Simulation summary

According to HSE06-D3//r2SCAN+rVV10, TiCl4/InP(110), clean surface (coverage 0.68 per nm², intact) (remark: the same calculation in r2SCAN+rVV10 missed its lab check) has an adsorption energy E_ads (negative = exothermic) of -1.53 eV.
According to PBEsol ΔSCF on r2SCAN geometries, S on O's site next to interstitial H in beta-Ga2O3 (C2/m) (charge +1, on the O site with 3 Ga at 1.84 to 1.94 Å, atom: S with 3 Ga at 2.19 to 2.30 Å and 1 O at 2.83 Å, part of the defect) (remark: such values missed their lab check, which had only other elements) has a S 2p core-level binding energy shift relative to substitutional S on the O site in charge state 0 of 0.42 eV.
According to RPBE//r2SCAN+rVV10, the reaction HCl(g) → Cl(surface) + 1/2 H2(g) on initially bare β-Si3N4(10-10) surface at an adsorbed Cl coverage of 4.5 nm⁻² (1.32 nm² cell) (remark: not checked against measurements; a rebuilt layer, which a real surface needn't reach) has a cumulative average reaction energy up to this coverage, starting from zero of -1.34 eV.
According to DFT-r2SCAN, a Ga atom (bonded to 4 O; 2.95 Å from the defect) at interstitial H (charge -1; as H on metal; nearest metals Zn at 1.7 Å, In at 2.2 Å, In at 2.2 Å, Ga at 2.9 Å and In at 3.3 Å) in low-density a-InGaZnO4 model with ρ = 4.75 g·cm⁻³ (remark: such values missed their lab check; a learned potential made the glass; usually not the lowest form at this charge; includes a lasting rearrangement of the glass) has a C_Q (e²qQ/h) of ⁷¹Ga of 16.0 MHz and an EFG asymmetry parameter η of 0.48.
At the DFT-r2SCAN level, Ta (No. 229) (in shear on (110) along [1-11], other stresses relaxed) shows a linear-elastic shear modulus of 56 GPa.
According to DFT-HSE06, a Si atom (bonded to 2 O at 1.62 to 1.66 Å and 2 Si at 2.43 to 2.48 Å; 4.4 Å from the defect's centre; 0.5 Å into the Si from the interface) at interstitial H (charge +1; 0.9 Å into the Si from the interface) in a stack of Si4O5N2 on (001) silicon (remark: one small model of the interface) has a ground-state Si partial charge from intrinsic atomic orbitals of 1.10 e.
According to LDA on r2SCAN geometries, slip by 1/2[1-10] on (111) in cadmium telluride CdTe (No. 216) (in the shuffle set, under 2% tensile biaxial strain in the plane) (remark: not checked against measurements) has an unstable stacking fault energy γ_usf with in-plane relaxation also allowed of 441 mJ/m².
At the r2SCAN ΔSCF on r2SCAN+rVV10 geometries level, an O atom (in C5MoO5; bonded to C; 3.4 Å above the adsorbate-free surface's top heavy atom) of reacted Mo(CO)6 (split into C5MoO5 (on Mo and O) and CO (on Mo)) on Mo(110) slab with a p(2×1) array of O adatoms in threefold-coordinated hollows (½ monolayer) (coverage 0.89 per nm²) (remark: not checked against measurements; other products may be lower) shows an O 1s XPS chemical shift (work function of the adsorbate-free surface added) from O bound to C in gas-phase molybdenum hexacarbonyl of -2.10 eV, an initial-state part of the O 1s shift (relative to O bonded to C in gaseous hexacarbonylmolybdenum, after adding the adsorbate-free surface's work function) of -0.03 eV and a final-state (screening) part of the O 1s shift (relative to O bonded to C in gaseous hexacarbonylmolybdenum, after adding the adsorbate-free surface's work function) of -2.07 eV.